## Sr4(CN2)N2 in Pnma
r2SCAN results
elastic constant C44: 17.2 GPa
elastic constant C55: 21.2 GPa
elastic constant C66: 17.2 GPa

## SnZrSe4 in Imm2, orthorhombic
r2SCAN+rVV10 results
elastic constant C44: 2.9 GPa
elastic constant C55: 16.3 GPa
elastic constant C66: 25.6 GPa

## IrNiCa2N2 in P42/mnm, tetragonal
r2SCAN results
elastic constant C11: 251 GPa
elastic constant C12: 183 GPa
elastic constant C13: 56.6 GPa
elastic constant C33: 131 GPa
elastic constant C44: 41.0 GPa
elastic constant C66: 154 GPa

## Zn4VNb in F-43m, cubic
r2SCAN results
elastic constant C11: 221 GPa
elastic constant C12: 58.5 GPa
elastic constant C44: 65.4 GPa

## Zn4CdTe4Se in Imm2, orthorhombic
r2SCAN+rVV10 results
elastic constant C44: 31.5 GPa
elastic constant C55: 30.9 GPa
elastic constant C66: 14.2 GPa

## RhTbSi3 in I4mm, tetragonal
r2SCAN results
elastic constant C11: 201 GPa
elastic constant C12: 85.6 GPa
elastic constant C13: 95.4 GPa
elastic constant C33: 232 GPa
elastic constant C44: 66.5 GPa
elastic constant C66: 53.1 GPa

## NiHf6As2 in P-62m, hexagonal
r2SCAN results
elastic constant C11: 254 GPa
elastic constant C12: 93.5 GPa
elastic constant C13: 97.1 GPa
elastic constant C33: 223 GPa
elastic constant C44: 103 GPa

## PdCsH in Cmcm, orthorhombic
r2SCAN+rVV10 results
elastic constant C11: 41.2 GPa
elastic constant C12: 15.0 GPa
elastic constant C13: 8.3 GPa
elastic constant C22: 24.3 GPa
elastic constant C23: 8.8 GPa
elastic constant C33: 68.4 GPa

## Hf15SiO32 in P1, triclinic
r2SCAN results
elastic constant C44: 96.1 GPa
elastic constant C55: 97.3 GPa
elastic constant C66: 84.7 GPa
elastic constant C14: -6.3 GPa
elastic constant C15: 3.8 GPa
elastic constant C16: -1.1 GPa

## Zn5CuRh4 in P4/mmm, tetragonal
r2SCAN results
elastic constant C11: 235 GPa
elastic constant C12: 154 GPa
elastic constant C13: 146 GPa
elastic constant C33: 253 GPa
elastic constant C44: 103 GPa
elastic constant C66: 114 GPa

## ZnCuPdTi in F-43m, cubic
r2SCAN results
elastic constant C11: 175 GPa
elastic constant C12: 147 GPa
elastic constant C44: 75.2 GPa

## Al7Ag2CaSr2 in R-3m, rhombohedral
r2SCAN results
elastic constant C11: 111 GPa
elastic constant C12: 34.3 GPa
elastic constant C13: 36.9 GPa
elastic constant C33: 130 GPa
elastic constant C44: 41.0 GPa
elastic constant C14: -3.2 GPa

## AlZn7La2 in P-4m2, tetragonal
r2SCAN results
elastic constant C11: 137 GPa
elastic constant C12: 29.7 GPa
elastic constant C13: 63.2 GPa
elastic constant C33: 104 GPa
elastic constant C44: 53.1 GPa
elastic constant C66: 32.1 GPa

## InLaBa2O5 in Cmc21, orthorhombic
r2SCAN results
elastic constant C44: 42.7 GPa
elastic constant C55: 28.3 GPa
elastic constant C66: 43.5 GPa

## C11H10N4O3 in P-1, triclinic
r2SCAN+rVV10 results
elastic constant C45: 0.7 GPa
elastic constant C46: 4.0 GPa
elastic constant C56: 1.9 GPa

## ordered ZnGa0.5Al1.5 in C2/m, monoclinic
r2SCAN results
elastic constant C46: -0.7 GPa

## Mn11TiZr in Cm, monoclinic
r2SCAN results
elastic constant C44: 53.1 GPa
elastic constant C55: 66.9 GPa
elastic constant C66: 54.2 GPa
elastic constant C15: 3.5 GPa
elastic constant C25: -11.4 GPa
elastic constant C35: 9.6 GPa

## Sn4Au2Pd in C2/m, monoclinic
r2SCAN results
elastic constant C46: 19.8 GPa

## InAg2SrF8 in P-1, triclinic
r2SCAN results
elastic constant C44: 20.4 GPa
elastic constant C55: 32.4 GPa
elastic constant C66: 16.2 GPa
elastic constant C14: 1.5 GPa
elastic constant C15: 1.1 GPa
elastic constant C16: 4.2 GPa

## Nb2Hf in Fd-3m, cubic
r2SCAN results
elastic constant C11: 185 GPa
elastic constant C12: 133 GPa
elastic constant C44: 26.4 GPa

## ordered Sr0.25Ca0.75S in Cmmm, orthorhombic
r2SCAN results
elastic constant C44: 33.3 GPa
elastic constant C55: 54.0 GPa
elastic constant C66: 33.6 GPa

## SnCu4Sr2Ge3 in P-4m2, tetragonal
r2SCAN results
elastic constant C11: 133 GPa
elastic constant C12: 37.2 GPa
elastic constant C13: 57.4 GPa
elastic constant C33: 125 GPa
elastic constant C44: 42.8 GPa
elastic constant C66: 37.5 GPa

## Pt3LaSb in I4mm, tetragonal
r2SCAN results
elastic constant C11: 167 GPa
elastic constant C12: 105 GPa
elastic constant C13: 120 GPa
elastic constant C33: 207 GPa
elastic constant C44: 44.6 GPa
elastic constant C66: 39.4 GPa

## lithium tetrachlorogallate in P21/c, monoclinic
r2SCAN results
elastic constant C46: -0.1 GPa